First-principles data

HfZrO4 (space group Pc), Mn on Hf's site, polar orthorhombic phase, Hf and Zr in alternate (001) planes, charge -1, spin 2, about C1 symmetry, nucleus: O with 2 Zr at 2.07 to 2.17 Å, 1 Hf at 2.15 Å and 1 Mn at 2.44 Å, 2.44 Å from the atom with the most spin; PBEsol on HSE06 geometries; isotropic hyperfine parameter a for ¹⁷O: -7.05 MHz; uniaxial hyperfine constant b of the oxygen-17 nucleus (A∥ = a + 2b): -1.87 MHz; e²qQ/h for ¹⁷O: -1.52 MHz; site spin magnetisation (Voronoi-cell integration): 0.048 electrons
α-Al2O3, Mg–Cu defect pair (Mg_Al–Cu_i), charge +1, spin 1/2, about C1 symmetry, nucleus: O with 4 Al at 1.90 to 2.08 Å and 1 Cu at 2.09 Å, 2.09 Å from the atom with the most spin; DD-PBE0 on HSE06 geometries; isotropic hyperfine parameter a for ¹⁷O: 4.16 MHz; uniaxial hyperfine constant b of the oxygen-17 nucleus (A∥ = a + 2b): -0.63 MHz; e²qQ/h for ¹⁷O: 2.11 MHz; site spin magnetisation (Voronoi-cell integration): -0.005 electrons
β-Ga2O3 (space group No. 12), Sr at the Ga position (Sr_Ga), charge +2, spin 3/2, on the Ga site with 6 O at a mean 2.00 Å, about Cs symmetry, nucleus: O with 2 Ga at 1.87 Å and 1 Sr at 2.34 Å, 3.82 Å from the atom with the most spin; HSE06 (remark: a lower, rearranged state exists; a state with opposed spins is lower; the ground state is unsure); isotropic hyperfine parameter a for ¹⁷O: -31.3 MHz; uniaxial hyperfine constant b of the oxygen-17 nucleus (A∥ = a + 2b): -28.2 MHz; site spin magnetisation (Voronoi-cell integration): 0.529 electrons; PAW-sphere s spin population of the atom: 0.015 electrons; p contribution to the site's PAW-sphere spin magnetisation: 0.446 electrons
monoclinic ZrO2 (space group P21/c), Pt on Zr's site, charge -1, spin 1/2, about C1 symmetry, nucleus: O with 1 Pt at 1.99 Å and 2 Zr at 2.06 to 2.09 Å, 1.99 Å from the atom with the most spin; r2SCAN on HSE06 geometries (remark: this charge is never the stable one; in a test radical the isotropic part was over 25% off the all-electron value); isotropic hyperfine parameter a for ¹⁷O: -6.64 MHz; uniaxial hyperfine constant b of the oxygen-17 nucleus (A∥ = a + 2b): -2.23 MHz
monoclinic HfO2, Al–W defect pair (Al_Hf–W_Hf), charge -2, spin 3/2, about C1 symmetry, nucleus: O with 3 Hf at 2.14 to 2.27 Å and 1 W at 2.20 Å, 2.2 Å from the atom with the most spin; PBEsol on HSE06 geometries; isotropic hyperfine parameter a for ¹⁷O: -2.00 MHz; uniaxial hyperfine constant b of the oxygen-17 nucleus (A∥ = a + 2b): 1.68 MHz; e²qQ/h for ¹⁷O: -1.22 MHz; site spin magnetisation (Voronoi-cell integration): 0.093 electrons
quartz (SiO2) (space group No. 154), As–Hf defect pair (As_Si–Hf_Si), charge 0, spin 1/2, about C1 symmetry, nucleus: O with 2 Si at 1.62 to 1.63 Å, 4.23 Å from the atom with the most spin; PBEsol on HSE06 geometries (remark: this charge is never the stable one); isotropic hyperfine parameter a for ¹⁷O: -3.53 MHz; uniaxial hyperfine constant b of the oxygen-17 nucleus (A∥ = a + 2b): -3.35 MHz; e²qQ/h for ¹⁷O: -4.83 MHz; site spin magnetisation (Voronoi-cell integration): 0.019 electrons
alpha-quartz GeO2 (space group No. 152), F–H defect pair (F_O–H_i), charge +1, spin 1/2, about C1 symmetry, nucleus: O with 1 H at 0.99 Å and 2 Ge at 1.83 to 1.94 Å, 1.94 Å from the atom with the most spin; DD-PBE0 on HSE06 geometries (remark: this charge is never the stable one); isotropic hyperfine parameter a for ¹⁷O: -164 MHz; uniaxial hyperfine constant b of the oxygen-17 nucleus (A∥ = a + 2b): -12.7 MHz; e²qQ/h for ¹⁷O: 9.08 MHz; site spin magnetisation (Voronoi-cell integration): 0.087 electrons
MgO, Sc–Ti defect pair (Sc_Mg–Ti_Mg), charge +1, spin 1, about C2v symmetry, nucleus: O with 4 Mg at 2.07 to 2.16 Å, 1 Sc at 2.11 Å and 1 Ti at 2.15 Å, 2.15 Å from the atom with the most spin, mean of 2 alike; HSE06; isotropic hyperfine parameter a for ¹⁷O: 2.25 MHz; uniaxial hyperfine constant b of the oxygen-17 nucleus (A∥ = a + 2b): 1.71 MHz; e²qQ/h for ¹⁷O: 0.74 MHz; ηQ: 0.29; site spin magnetisation (Voronoi-cell integration): 0.053 electrons; PAW-sphere s spin population of the atom: -0.001 electrons
rutile TiO2, Co at the Ti position (Co_Ti), charge +2, spin 3/2, about Cs symmetry, nucleus: O with 3 Ti at 1.87 to 2.14 Å, 2.72 Å from the atom with the most spin; DD-PBE0 on HSE06 geometries (remark: a lower, rearranged state exists); isotropic hyperfine parameter a for ¹⁷O: -2.86 MHz; uniaxial hyperfine constant b of the oxygen-17 nucleus (A∥ = a + 2b): 1.70 MHz; e²qQ/h for ¹⁷O: -1.81 MHz; site spin magnetisation (Voronoi-cell integration): 0.055 electrons